DFT results

* NiCs₂F₅ (P4/mmm, No. 123): r²SCAN+U incompressibility 26 GPa
* CuRh₄Ni₄ (I4/mmm, No. 139): r2SCAN incompressibility 217 GPa
* PtCeBa₂O₆ (Fm3̄m, No. 225): r2SCAN incompressibility 153 GPa
* Mg2CuGa6 (C2/m): r2SCAN incompressibility 69 GPa
* In₂Ag₃Sr₂ (Cmcm, No. 63): r2SCAN incompressibility 48 GPa
* Mg9V10O24 (P-1): r²SCAN+U incompressibility 171 GPa
* C₂₀H₂₀Cl₂N₄PtS₄ (P1̄, No. 2): r²SCAN+rVV10 incompressibility 12 GPa
* AlPd₄Sr₂Ge₃ (P4̄m2, No. 115): r2SCAN incompressibility 92 GPa